Simulation summary

DFT (r2SCAN) gives WRh2 in #63 a lattice constant a of 2.754 Å, a lattice constant b of 14.19 Å, a lattice constant c of 4.379 Å, a density of 15.12 g/cm³ and a mean distance to the nearest neighbour of 2.693 Å.
DFT (r2SCAN) predicts that NbAsP in #2 has a lattice constant a of 3.345 Å, a lattice constant b of 4.845 Å, a lattice constant c of 7.058 Å, a density of 6.381 g/cm³, a mean distance to the nearest neighbour of 2.552 Å and a mean distance from Nb to its 11 nearest neighbours of 2.806 Å.